[r2SCAN meta-GGA] Ga5Al2Sb7 [I-4m2]: theoretical widest gap in the density of states around E_F = 0.731 eV, theoretical energy of the lowest unoccupied state relative to the highest occupied state = 0.731 eV